DFT-r2SCAN predicts that an O atom (bonded to 1 In, 1 Ga and 1 Zn; 3.62 Å from the defect) at an O vacancy holding one H (charge +1; as H on metal; the missing O was bonded to 3 In; nearest metals In at 2.2 Å, In at 2.2 Å, In at 3.0 Å, Zn at 3.2 Å and In at 3.7 Å) in a-InGaZnO4 at a low density of 4.75 g/cm³ (remark: such values missed their lab check; a learned potential made the glass) has a quadrupole coupling C_Q of ¹⁷O of 5.02 MHz and a field-gradient asymmetry η of 0.32.